- gaseous Cr(CO)5(PF3), name: pentacarbonyl(trifluorophosphine)chromium: ωB97M-V//ωB97X-D3(BJ) (remark: not checked against measurements) adiabatic electron affinity E$_{ea}$ 0.47 eV, vertical electron detachment energy of the anion 3.15 eV
- gaseous Ni(dmae), name: (2-dimethylaminoethoxo)nickel: ωB97M-V//ωB97X-D3(BJ) (remark: not checked against measurements; a ground state's spin is unsure) adiabatic electron affinity E$_{ea}$ 0.24 eV